Calculated properties

* In_4 cluster supported on a MoSe₂ monolayer, unreacted with the surface: HSE06+D3(BJ)//r2SCAN+rVV10 (remark: the same calculation in r2SCAN+rVV10 missed its lab check) ΔE(upright or heaped − flat-lying) 0.75 eV
* O4 Si1 Zr1 in I4₁/amd, migration of the Pd interstitial, path: the lowest for long-range travel along one line, charge 0: r2SCAN meta-GGA (remark: not checked against measurements) barrier height for migration 0.06 eV
* beryllium and titanium co-doped GaN, hexagonal BN-like polymorph with planarity enforced, 12.5% and 12.5% of cation sites respectively, 0 GPa, Ga₃₆Be₆Ti₆N₄₈ quasirandom supercell, single configuration: HSE06 on r2SCAN+rVV10 geometries (remark: not checked against measurements) energy relative to the wurtzite phase 338.6 meV per formula unit
* vacancy-compensated Be-substituted B1-AlN (dopant cation fraction 18.8%, 6.25% of N sites empty), 0 GPa, Al₃₉Be₉N₄₅ quasirandom supercell, single configuration: HSE06 on r2SCAN+rVV10 geometries (remark: the same calculation in r2SCAN+rVV10 missed its lab check) energy relative to the wurtzite phase 299.2 meV per formula unit
* interstitial H near the interface of orthorhombic HfO2(100) on amorphous SiO2, 0.7 Å into the amorphous SiO2 from interface 1, bonded to 1 O at charge +1, bonded to 1 Si at charge -1: HISS (remark: one site in one model; the same calculation in HSE06 missed its lab check) defect effective U parameter centered on charge state 0 -6.41 eV
* atomic H adsorbed on Si-terminated NbSi2(10-12) precovered with 3.9 N(CH3)2 per nm², 1.53 nm² cell: rev-vdW-DF2 q_Bader(ads) -0.58 e, work-function difference between the surface with and without the adsorbate -0.04 eV, top harmonic vibrational frequency of the adsorbed species 1339 1/cm
* cubic Sc₂O₃, F-vacancy pair (F_O–Va_O), charge -1, atom: Sc with 4 O at 2.05 to 2.22 Å and 1 F at 2.55 Å, 2.0 Å from the defect: PBEsol ΔSCF on r2SCAN geometries (remark: such values missed their lab check, which had only other elements) Sc 2p binding energy shift with respect to the corresponding site in the pristine bulk -2.32 eV, Sc 2p core-level binding energy shift relative to the average over Sc sites in the perfect crystal -2.35 eV
* reaction Si2H6* → 2 SiH3* on Ni-terminated δ-Ni2Si(100) (axes b < a < c) precovered with 5.7 CO per nm², 1.05 nm² of surface per periodic cell: RPBE//rev-vdW-DF2 (remark: the layer rearranges into a higher form than its reference, and a lower one may exist) activation energy of the reverse reaction from the separately adsorbed products 1.36 eV, transition-state energy relative to the gas-phase reactant 0.30 eV, change in transition-state energy from the clean surface, with both energies relative to the gas 1.53 eV
* silanol-terminated SiO₂ (α-cristobalite, (101) face) with 4.9 single ≡Si–OH sites per nm², C atom (in a molecule with no bond to the surface; bonded to 3 H and Si; one of 2 alike) of intact adsorbed SiMe2(OMe)2, surface coverage 0.61 nm⁻²: PBEsol ΔSCF on r2SCAN+rVV10 geometries (remark: its lab check passed, but had no case like this) C 1s binding energy (referenced to the vacuum level of the adsorbate-free surface, calibrated to one measured line) 290.11 eV
* HCHO adsorbed on the N termination of epsilon-TaN(10-11): r2SCAN+rVV10//rev-vdW-DF2 (remark: the same calculation in rev-vdW-DF2 missed its lab check on binding energies) harmonic free energy of adsorption at 10 Pa and 200 °C -2.22 eV, harmonic free energy of adsorption at 10 Pa and 300 °C -1.96 eV, harmonic free energy of adsorption at 10 Pa and 400 °C -1.70 eV
* a-WO₃, one N2 molecule: PBE0-D3(BJ) on r2SCAN+rVV10 geometries (remark: not checked against measurements; a learned potential made the glass; its cells are open ones, with large voids; in some cells the gas only turns or shifts at the saddle, or a lower path may be missing, or the top is approximate, as no saddle converged, or what the saddle joins is unconfirmed, or the barrier is only a lower bound for its path) activation energy for permeation, from the gas phase to the top of the easiest path through the glass (median of 3 cells) -0.18 eV
* amorphous mixed oxide of indium, gallium and zinc in the atomic proportions 1:4:1, O atom (neighbours Ga at 1.80 Å (which has 3 O), Ga at 1.95 Å (5 O), Zn at 1.95 Å (4 O); 2.7 Å from the defect) at an O vacancy (charge +2; the missing O was bonded to 1 In, 1 Ga and 1 Zn; nearest metals Ga at 2.4 Å, Zn at 2.6 Å, In at 2.6 Å, Ga at 2.8 Å and Ga at 2.9 Å), broadened by 1 eV, energy scale aligned to the experimental peak of ZnO: r2SCAN with a full core hole (remark: not checked against measurements; a learned potential made the glass) σ_peak (O K-edge absorption, 1st of 4 peaks) 0.39 Mb, X-ray absorption cross-section σ at the 2nd of 4 O K-edge peaks 1.07 Mb, maximum cross-section of the 3rd of 4 peaks in the O K-edge absorption spectrum 0.91 Mb, O K-edge XAS intensity at the top of peak 4 of 4 (as a cross section) 0.70 Mb
* single Si vacancy in the near-interface region of Si₃N₄ on (001)-oriented Si, 5.4 Å into the Si from interface 1, Si coordination 4: TASK (remark: one site in one model; one charge is only metastable; the same calculation in HSE06 missed its lab check) Fermi energy relative to the Si VBM at which charge states +2 and +1 are equally stable -0.41 eV, Fermi energy relative to the Si VBM at which charge states +1 and 0 are equally stable -0.37 eV
* GaN(0001) with three F for every four top Ga atoms, etch step *GaF + *N + HF(g) + H2O(g) → *GaF-F + *N-H + H2O(g), where F is shared with Ga (HF splitting its H-F bond over GaF and N, with H2O as the proton's relay), initial N site coordination: 4 Ga at 1.95/1.97/1.98/1.99 Å, A_cell = 1.05 nm²: r2SCAN+rVV10 (remark: other bonds change too; the polar slab has an unscreened field) ZPE correction to the co-adsorption energy of the two molecules in the pre-reaction state 0.22 eV
* Ta(NMe2)5 adsorbed on hydroxylated hexagonal La2O3(0001), with 10.0 OH per nm², adsorbed without dissociation, 0.83/nm²: ωB97M-V//r2SCAN+rVV10 (remark: not checked against measurements; one of several forms of this termination; the surface is metastable, as it has a lower form; a bond of the surface opens) adsorption energy E_ads (negative = exothermic) -1.37 eV
* gaseous Ag4(C10H17N2)4 in the saturated vapor over solid Ag4(C10H17N2)4 (C10H17N2 has SMILES CC1(C)CC2CC(C)(C)[N-]C2=N1), molecular crystal, space group Fddd, 2 formula units per primitive cell, an ordered model of a disordered crystal: PBE0-D4//rev-vdW-DF2 (remark: the same calculation in rev-vdW-DF2 missed its lab check on differences between like compounds; melting and decomposition are ignored; this method overstates metal-organics' vapor pressures, on average over tenfold) molar fraction at a saturation vapour pressure of 1 Torr 1
* Mo in Im-3m, randomly placed V atoms on Mo sites, N_defects/N_sites = 25.0/100: r2SCAN on PBEsol geometries approximate percentage of the projected density of states at E_F on Mo atoms 69 %, approximate percentage of the projected density of states at E_F on V atoms 31 %
* amorphous mixed oxide of indium, gallium and zinc in the atomic proportions 1:2:1, Ga atom (bonded to 4 O; 3.05 Å from the defect) at an O vacancy (charge +2; the missing O was bonded to 1 In and 2 Ga; nearest metals Ga at 2.0 Å, In at 2.4 Å, Ga at 3.0 Å, Ga at 3.1 Å and Ga at 3.2 Å): r2SCAN meta-GGA (remark: not checked against measurements; a learned potential made the glass; without the cell's charged background, about 0.2 eV higher per unit of positive charge; with the core hole its sign may differ) Ga 1s BE shift (initial state only) vs. mean Ga BE of the defect-free film 0.06 eV, initial-state gallium 1s core-electron binding energy minus that of the same atom without the defect -0.07 eV
* cubic diamond (C), O-Sn pair (O_C–Sn_C), charge +1, spin 1/2, about Cs symmetry, nucleus: C with 4 C at 1.53 to 1.55 Å, 2.35 Å from the atom with the most spin: HSE06 hybrid DFT carbon-13 contact hyperfine coupling 21.8 MHz, b(¹³C) (where A∥ = a + 2b) 3.11 MHz, net unpaired spin inside the atomic Voronoi polyhedron 0.024 electrons, PAW-sphere s spin population of the atom 0.003 electrons, site-projected net spin of p character (PAW sphere) 0.014 electrons
* CF₃CHO(a) → CF₃CO(a) + H(a) on the Ir(111) surface with a preadsorbed iodine density of 2.9 atoms/nm², 1.03 nm² of surface per periodic cell: optB88-vdW//rev-vdW-DF2 (remark: the same calculation in rev-vdW-DF2 missed its lab check on clean surfaces' barriers; any barrier to entering the layer is left out; only an estimate, as no saddle converged) transition-state energy relative to the gas-phase reactant -1.07 eV
* aqueous-phase conversion of [TaO(C₃H₂O₄)(OH)₂(H₂O)]⁻ to [TaO(C₃H₂O₄)(OH)₃]²⁻ with release of H⁺, ligand, in any protonation state: malonate: ωB97M-V/SMD//B3LYP-D4 with 12 explicit outer waters plus a DLPNO-CCSD(T) correction found without them (remark: the same calculation in ωB97M-V/SMD missed its lab check; the method's mean absolute error on like measurements is 1.9 log units) acid ionization constant (pK_a) at 25 °C 7.6
* cubic Y₂O₃, Ca-Zr pair (Ca_Y–Zr_Y), charge 0, on the Y site with 6 O at 2.28 Å and the Y site with 6 O at 2.25 to 2.33 Å, atom: Zr with 6 O at 2.06 to 2.23 Å, part of the defect: r2SCAN meta-GGA net Bader charge on Zr in the ground state 2.61 e
* one H substituting for O in amorphous In-Si-Zn oxide (In:Si:Zn = 3:1:2), site average: HSE06 hybrid DFT (remark: a learned potential made the glass; not checked against measurements; leaves out levels buried in the valence band, so may be too shallow; some of its traps are shallow in r2SCAN, and may ionise in a larger cell) occupied KS defect level relative to the CBM, charge state -1 -0.86 eV
* Cu in Fm-3m, Co-O pair (Co on Cu's site and interstitial O), 108-site supercell, pair separation 4.04 Å, 1 common host neighbor, O coordinated by 6 Cu: r2SCAN meta-GGA (remark: not checked against measurements; a lower filling of the d orbitals may be missing) E_bind (> 0 attractive, < 0 repulsive) 0.012 eV